Within r2SCAN+rVV10, the (001) surface of Cs2WO4 (Pnma) is found to have an E_vac − E_VBM of 5.73 eV.
Within r2SCAN meta-GGA, the (010) face of monoclinic Ca2PbY2O4(BO3)2 (P2_1/c) is found to have an E_vac − E_VBM of 5.18 eV.
The (110) surface of Ba2MgMoO6 (Fm-3m) was studied in r2SCAN meta-GGA, where its E_vac − E_VBM equals 5.61 eV.
The (121) face of orthorhombic BeCoAlO4 (Pnma) (non-spin-polarized) was studied in r2SCAN meta-GGA, where its E_vac − E_VBM equals 6.54 eV.
The (100) face of monoclinic Sr2Al2S5 (C2/c) was studied in r2SCAN meta-GGA, where its E_vac − E_VBM equals 6.14 eV.
Within r2SCAN meta-GGA, the (31-5) surface of Ca10As2S7 (C2/m) is found to have an E_vac − E_VBM of 3.30 eV.
Within r2SCAN+U+rVV10, the (001) face of orthorhombic CuGeO3 is found to have an E_vac − E_VBM of 7.60 eV.
The (011) face of orthorhombic RbTaTeO6 (Imma) was studied in r2SCAN meta-GGA, where its E_vac − E_VBM equals 4.96 eV.
Within r2SCAN meta-GGA, the (110) face of tetragonal KGaSe2 (I4/mcm) is found to have an E_vac − E_VBM of 3.47 eV.
Within r2SCAN+rVV10, the (11-20) face of rhombohedral Ca6N2Te3 (R-3c) is found to have an E_vac − E_VBM of 4.40 eV.
The (0001) face of trigonal BiAlTeO6 (P-31c) was studied in r2SCAN meta-GGA, where its E_vac − E_VBM equals 5.43 eV.
The (001) face of tetragonal Ca2Sb (I4/mmm) was studied in r2SCAN meta-GGA, where its E_vac − E_VBM equals 2.62 eV.
Within r2SCAN meta-GGA, the (010) face of orthorhombic Mg4Mo6O15 (Fmm2) is found to have an E_vac − E_VBM of 6.31 eV.
The (201) face of monoclinic Cs4Bi2O5 (C2/m) was studied in r2SCAN+rVV10, where its E_vac − E_VBM equals 3.36 eV.
Within r2SCAN+rVV10, the (100) surface of Mg6Sb2Te3 (Imm2) is found to have an E_vac − E_VBM of 5.42 eV.
Within r2SCAN meta-GGA, the (11-20) face of hexagonal Li6Zn4Si3O13 (P6_3) is found to have an E_vac − E_VBM of 5.50 eV.